K₂Cu₂ThS₄ in C2/m, No. 12 (elements: metals) was studied in HSE, where its energy of the cheapest swap of two unlike atoms equals 2.42 eV. Within r²SCAN, Ti₃CuAu₂ in P4/nmm, No. 129 is found to have a volume of 16 Å³ per atom.